DFT results

clean W(110) surface, H2O adsorbed on a full inhibitor layer of chlorotrimethylsilane (bound by SiMe3Cl → SiC3H9* + Cl*; 2.0 per nm²), 1.48 nm² of surface per supercell by RPBE//r2SCAN+rVV10 (remark: r2SCAN+rVV10 missed its lab check on layers' densities and losses; includes a rearrangement of the surface) -> molecular adsorption energy, E(surface + molecule) − E(surface) − E(molecule) 0.09 eV
α-quartz SiO2 (P3221), vacancy of Si, net spin 0 μB at charge 0 and 1 μB at charge -1, in a metastable form at charge 0 by HSE06 (remark: may be a broken-symmetry spin state; one charge is never the lowest (negative U)) -> generalized coordinate change ΔQ, charge states 0/-1 7.51 amu^½ Å, maximum atomic displacement between charge states 0 and -1 0.60 Å
splitting of surface-bound AlH(CH3)2 into surface-bound Al(CH3)2 and H on the Al/Ni-terminated (110) face of NiAl already carrying 8.5 CO adsorbates per square nanometer, slab area 0.94 × 10⁻¹⁴ cm² per cell by harmonic transition-state theory on r2SCAN+rVV10//rev-vdW-DF2 (remark: the same calculation in rev-vdW-DF2 missed its lab check on clean surfaces' barriers; any barrier to entering the layer is left out) -> log10(reaction probability per collision from the gas) at 300 °C, site blocking by the layer ignored -0.3
gas-phase reaction Ta(nPr)F4 → TaHF4 + propene by PBE0-D3(BJ) -> absolute value of the TS imaginary frequency 385 cm^-1, C···H separation in the TS structure for the bond undergoing scission 1.693 Å, Ta···C separation in the TS structure for the bond undergoing scission 2.389 Å, Ta-H distance of the forming bond at the TS 1.812 Å
β-Si3N4(0001) with 6.0 NH2 and 6.0 NH per nm², reaction N-H* + Hf(OtBu)4 → N-Hf(OtBu)3* + tBuOH (first ligand exchange), 1.50 nm² cell by r2SCAN+rVV10 -> product-state bond length of the newly formed Hf–N bond 2.04 Å
clean amorphous InGaZnO4 surface, etch step *GaF2 + HF(g) → *GaF2-F + H (on 1 O) (HF splitting its H-F bond; once the site has reacted with 2 HF), periodic surface cell, 1.16 nm² in area by rev-vdW-DF2//r2SCAN+rVV10 (remark: not checked against measurements; one patch of a glass that a learned potential made) -> adsorption energy of the unreacted molecule (negative = exothermic) -0.51 eV
aqueous cleavage of the Si-H bond of Si(OSiH3)3-H (a cluster model of silicon's native oxide) by water (helped by ethylenediamine), 3 extra explicit H2O, [etchant] = 1 M, associative pathway by LC-ωPBE-D3(BJ)/SMD//B3LYP-D4 (remark: this method missed its lab check) -> maximum Gibbs energy rise from the reactants or any minimum to a later transition state at 25 °C 65.6 kJ/mol, lg(k/s⁻¹) per bond from Eyring theory at 25 °C and c(etchant) = 1 mol/L 1.3
pair of neutral Be and Cd atoms in vacuum, lowest potential curve found, separated-atom asymptote set to zero by scalar-relativistic MP2 (remark: not checked against measurements) -> interatomic potential energy U(r) at r = 1.6 Å 4.758 eV, interatomic potential energy U(r) at r = 1.8 Å 2.784 eV, interatomic potential energy U(r) at r = 2 Å 1.555 eV, interatomic potential energy U(r) at r = 2.4 Å 0.205 eV, interatomic potential energy U(r) at r = 2.6 Å 0.059 eV
a C dangling bond (backed by three C, a C on a Si site of the top layer) with N in place of the C near the interface of SiO2 on the polar faces of 4H-SiC (model 4), 1.1 Å into the 4H-SiC from interface 1, the Si face, (0001), of 4H-SiC against SiO2 by TASK (remark: one site in one model; shallow levels aren't counted) -> q(EF = E_VBM), 4H-SiC 1 e, q(EF = EC), 4H-SiC -1 e
Si3H8 adsorbed on bare Cu(111), coverage 1.14 per nm², intact by r2SCAN+rVV10 (remark: partly dissociated, with a bond stretched by over 18%) -> Φ(with adsorbate) − Φ(without adsorbate) -0.44 eV
Si–C bond-breaking reaction of Si(OH)3-CH2SiH3 (a cluster modeling SiC or SiCO) with F⁻ in water, 2 extra explicit H2O, [etchant] = 1 M, associative pathway by ωB97M-V/C-PCM//B3LYP-D4 (remark: this method missed its lab check) -> Gibbs free energy of the reactant complex relative to the separated reactants at 25 °C -5.2 kJ/mol, first transition-state free energy referenced to the reactants at infinite separation (silicon–fluorine bond formation, 25 °C) 37.2 kJ/mol, Gibbs energy of the addition intermediate at 25 °C measured from the isolated reactants 22.9 kJ/mol, free energy of the second transition state (Si–C bond breaking and hydrogen transfer) relative to the isolated reactants at 25 °C 111.1 kJ/mol, ΔG(separated reactants → product complex) at 25 °C -58.9 kJ/mol
the C40 NbSi2(0001) / 7 atomic planes of Ta-terminated rock-salt TaN(111) / C40 NbSi2(0001) junction, listed from the bottom up, matched at 3:7:3 surface cells, strained by up to 0.6%, each crystal's close-packed rows turned from the last one's by 17° then 17° by r2SCAN (remark: an idealized interface) -> net Bader charge per unit area on the bottom NbSi2 layer -2.9 e/nm², areal Bader charge density of the TaN 5.7 e/nm², net Bader charge per area σ_Bader of the upper NbSi2 -2.8 e/nm²
gas-phase reaction BMe2(NEtMe) → BMe2(NHMe) + C2H4 by transition-state theory on ωB97M-V//PBE0-D3(BJ) (remark: not checked against measurements) -> log10 of the high-pressure-limit rate constant in s⁻¹ at 200 °C -24.4, log10 of the high-pressure-limit rate constant in s⁻¹ at 300 °C -17.8, log10 of the high-pressure-limit rate constant in s⁻¹ at 400 °C -13.1
a-HfO2 (6.7 OH/nm²), reaction O-[C4H12NSi]* + Hf(MeCp)2Me2 → O-Hf(MeCp)2Me* + [C4H12NSi]Me (Hf(MeCp)2Me2 = dimethylbis(methylcyclopentadienyl)hafnium) at a full inhibitor layer of bis(dimethylamino)dimethylsilane (bound by SiMe2(NMe2)2 + H* → SiC4H12N* + C2H7N; 1.7 per nm²), 1.19 nm² of surface per supercell by rev-vdW-DF2//r2SCAN+rVV10 (remark: not checked against measurements; from a constrained structure, not a true saddle; one patch of a glass that a learned potential made; other bonds change too) -> apparent activation energy relative to the separated reactants 3.15 eV
Si at the coincidence-site interface formed by Ru(0001) and low (α) quartz SiO2(0001) with O termination, lowest-energy interstitial position, area per solute 0.82 nm², commensurate at 13:4 surface cells, twist angle of 13.9°, in-plane strains of -0.9% and -0.9% in SiO2 by r2SCAN (remark: not checked against measurements; an idealized interface, with no sites tried inside the SiO2; an atom of the other material was displaced) -> E_seg vs. substitutional solute in bulk Ru (E_seg < 0: segregation favored) -2.63 eV
TiN(111) + 1 ML O (next-layer N sites) + 1/3 ML H (on O), reaction O-H* + MoOF4 → O-MoOF3* + HF, 0.93 nm² of surface per supercell by RPBE//r2SCAN+rVV10 (remark: r2SCAN+rVV10 missed its lab check on barriers) -> apparent activation energy relative to the separated reactants 0.13 eV
pristine (010) facet of Pnma NiSi (smallest lattice constant b), C atom (bonded to 3 H and C) of intact adsorbed acetic acid, areal coverage of 0.89 per square nanometer by r2SCAN ΔSCF on r2SCAN+rVV10 geometries (remark: its lab check passed, but had no case like this; the thin slab distorts; the surface is metastable, as it has a lower form; at best metastable, as a reacted form is lower) -> C 1s core-level binding energy relative to EF (calibrated against one experimental peak) 284.72 eV
fluorinated α-Al2O3(1-102), with 8.2 terminal F and 8.2 bridging F per nm² by HSE06 ΔSCF on r2SCAN+rVV10 geometries (remark: its lab check passed, but had no case like this; the surface is metastable, as it has a lower form; its calibration, in a metal, may not carry over) -> binding energy Eb of the 2p3/2 level of interior aluminum approximately 6 Å deep (with respect to the vacuum level, aligned to one measured peak) 84.38 eV
Al3V (I4/mmm), Al on V's site, D022 structure by r2SCAN + dilute-defect thermodynamics (remark: not checked against measurements) -> effective E_f of the defect in stoichiometric material at low T 1.98 eV
Cl at the Σ9 (114)[1-10] symmetric tilt grain boundary in bcc Mo, substituting for Mo 1.3 Å from the boundary plane, one solute atom per 0.84 nm² by r2SCAN (remark: this method missed its lab check) -> E_seg vs. substitutional solute in bulk Mo (E_seg < 0: segregation favored) -1.67 eV
the reaction SiO* → O* + Si* on Rh(111) by rev-vdW-DF2 (remark: not checked against measurements) -> reaction energy E_rxn, non-interacting separate adsorbates 0.31 eV
wurtzite AlN alloyed with Mg and Si at 8.33% and 8.33% of the cation sites, respectively, (0001) layer biaxially strained by +2%, one Al40Mg4Si4N48 quasirandom cell, no configurational averaging by LDA (remark: the same calculation in r2SCAN+rVV10 missed its lab check) -> kt² 14.3 %
the gas-phase dissociative ionization e⁻ + AlCl2(NHMe) → AlCl(NHMe)⁺ + Cl + 2 e⁻ by B2GP-PLYP-D3(BJ)//ωB97X-D3(BJ) (remark: not checked against measurements) -> thermochemical onset at 0 K 12.19 eV
bare Ru(0001) surface, ordered monolayer of the phosphonic acid C10H6F17O3P (R-PO(OH)2 → RPO3* + H2, R = 1H,1H,2H,2H-perfluorodecyl), coverage 3.17 molecules nm⁻², 2 per surface cell by optB88-vdW on rev-vdW-DF2 geometries (remark: not checked against measurements; noisy by about 0.05 eV) -> work function of the bare surface 5.32 eV